First-principles data

With PBE+D3(BJ), we obtain for a 2D sheet of BiTeI in P3m1 (number of layers: 3) (remark: doubtful) an E_vac − E_VBM of 4.67 eV. With DFT-LDA, we obtain for Fe2NiSe3 in P21/m a magnetic moment of 0.00 μ_B/atom. Calculations on the Nb₂TaCN₂ (110) surface in I4mm (6.6 Å thin film) with DFT-LDA yield a WF of 3.72 eV. With DFT-LDA, we obtain for a neutral H interstitial in NiBrI in R3m (24-atom cell, from the pure elements) (remark: doubtful: it includes the strain energy of another functional's geometry) a formation enthalpy of -0.03 eV.